Simulation summary

compound & symmetry & system & theory & remark & result \\
\hline
monoclinic gallium sesquioxide & - & nearest-neighbor $\mathrm{V_{O}}$–$\mathrm{Ca_{Ga}}$ pair, with the O site 3-coordinated by Ga (⟨d⟩ = 1.91 Å) and the Ga site 6-coordinated by O (⟨d⟩ = 2.00 Å), net spin moment 1 μ_B at q = 0, 0 μ_B at q = -1, q = -1 metastable & r2SCAN & one charge is never the lowest (negative U); the host also self-traps holes; such barriers missed their lab check, and real ones can be far lower & height of the crossing point above the initial-state minimum in the configuration coordinate diagram, hole capture at q = -1 0.23 eV; Marcus barrier for hole capture in charge state -1 0.27 eV \\
Al2SbAs & P-4m2 & Nb on Al's site, an ordered alloy & HSE06 & - & 0–0 transition energy for electron capture starting from charge state +1 1.05 eV; Franck–Condon relaxation energy on electron trapping by the +1 charge state 0.13 eV; average phonon energy for electron capture in charge state +1 32 meV; lower-bound Huang-Rhys factor for capture of an electron by the defect with charge +1 4.2; classical nonradiative multiphonon (NMP) barrier for electron capture in charge state +1 1.58 eV; peak emission energy E$_{em}$ for electron capture at charge +1 (if radiative) 0.92 eV \\